Simulation summary

CoPdNi4 (Cm) | PBEsol | density of states N(E) averaged over approximately EF ± 0.4 eV: 1.309 states/eV per atom | spin polarization ratio near the Fermi energy: -68.28 % | maximum local spin moment: 1.842 μB
Hg2Zn3Se3Te2 (Cm), (010) face, 8.5 Å thick film | N12-SX | calculated direct band gap: 1.982 eV
K4Si2AsP3 (Cm) | PBEsol+D3(BJ) | E_form: -0.54 eV atom⁻¹
YHf5N6 (C2/m) | PBEsol | bulk modulus K: 264 GPa
Nb4Ru5Ni (C2/m), (100) face, 13.4 Å thick film | LDA | WF: 3.59 eV
Co2NiCu2 (I4mm), (110) face, 3.5 Å thick film | r2SCAN | calculated electronic band gap: 0.00 eV
BaIr (R-3m), (11-20) face, 6.5 Å thick film | PBEsol (remark: doubtful) | net magnetization: 0.13 μ_B/atom
BiSb5Se6Te3 (P1), neutral Sb_Te defect (next to 2 Bi and 4 Sb), pure-element reservoirs, 30-atom supercell | LAK (remark: doubtful: it includes the strain energy of another functional's geometry) | energy of formation: 0.80 eV
AgCN4H4 (P-1) | HSE06+D3(BJ) | calculated max. energy gap near EF: 4.055 eV | calculated electronic gap between occupied and empty levels: 4.055 eV
ZrSHCl (R3m), sheet, 1 layer | rev-vdW-DF2 | electron effective mass m*: 1.95 m₀
Y2PTe (R3m), S substituting for P, 14.3% S | r²SCAN+SOC | density of states N(E) averaged over approximately EF ± 0.4 eV: 0.418 states/eV per atom
Cs3CuF6 (P-1), neutral V_F defect (site 3 of 3), 30 atoms/cell | LDA | total spin magnetic moment of the cell: 5 μB | maximum local spin moment: 1.027 μB
Ga5AlN5As (Cm), neutral V_N defect (site 2 of 5), pure-element reservoirs, 36-atom supercell | SevenNet-l3i5 (machine-learned potential) | energy of formation: 3.45 eV
ScPtNiSn (F-43m) | BEEF-vdW | density of states N(E) averaged over approximately EF ± 0.4 eV: 0.600 states/eV per atom
scheelite-type LuVO4 (I41/a), (101) surface, 13.5 Å film | r²SCAN+rVV10 | VBM depth below vacuum: 6.34 eV
MgLaIrGe2, film with its surfaces parallel to the (100) planes, around 12 Å in thickness | r2SCAN | density of states N(E) averaged over approximately EF ± 0.2 eV: 0.493 states/eV per atom
Mg2B (C2/m) | LDA (remark: doubtful: it includes the strain energy of another functional's geometry) | E_form: -0.06 eV atom⁻¹
La5Ru2Zn (Fmmm), Ba substituting for La (3-fold site), 1 in 20 | PET-MAD-S 1.6 (machine-learned potential) | substitution energy: 0.61 eV
Ga2AlP3 (P3m1), Zn_Al defect (site 1 of 2), 1 of 8 replaced | PBEsol | substitution energy: 1.38 eV
AlAsO4 (Cmmm), (100) face, 6.0 Å thick film | HSE06 | VBM depth below vacuum: 9.06 eV
SrRuZnP (P4/nmm) | r²SCAN+D3(BJ)-ATM | calculated electronic band gap: 0.00 eV
InGa3AlSb5 (Cm) | r2SCAN | E_form: -0.23 eV atom⁻¹
A15 Nb3Sn (Pm-3n), Co_Sn defect, 1 of 8 replaced | r2SCAN | cell length a: 5.274 Å | mean dopant-site bond length (CN = 12): 2.866 Å | volume change per atom: -1.707 %
RuI3 (P-31m) | TM | density of states N(E) averaged over approximately EF ± 0.4 eV: 0.969 states/eV per atom | spin polarization ratio near the Fermi energy: -33.81 % | maximum local spin moment: 0.549 μB
monoclinic InNbO4, Mo_Nb defect, 1 of 4 replaced | HSE06 | calculated max. energy gap near EF: 2.283 eV | calculated electronic gap between occupied and empty levels: 1.773 eV | total spin magnetic moment of the cell: 1 μB | maximum local spin moment: 0.820 μB
chalcopyrite ZnGeSb2 | HISS | calculated max. energy gap near EF: 0.923 eV | calculated electronic gap between occupied and empty levels: 0.923 eV
YAgZrS4 (Imma), Bi substituting for S (next to 1 Ag, 2 Y and 1 Zr), 1 in 16 | r²SCAN+D3(BJ)-ATM (remark: doubtful) | total spin magnetic moment of the cell: 0.333 μB | maximum local spin moment: 0.114 μB
Ni2AuIn (I-4m2), (100) surface, 3.8 Å film | HSE06 (remark: doubtful) | WF: 3.94 eV
Ti3Fe4Ga (P4/mmm), (110) face, 10.3 Å thick film | PBEsol | density of states N(E) averaged over approximately EF ± 0.2 eV: 0.866 states/eV per atom | spin polarization ratio near the Fermi energy: -43.35 % | maximum local spin moment: 1.590 μB
BaNiSnGe2 (I4mm), (100) face, 4.6 Å thick film | BEEF-vdW | WF: 3.62 eV
ScIn2GaO6 (Cm), neutral Ga_In defect (site 1 of 2), pure-element reservoirs, 30-atom supercell | MACE-MPA-0 (machine-learned potential) | energy of formation: -0.58 eV
Ta5Bi (P2/m) | HISS | calculated electronic band gap: 0.00 eV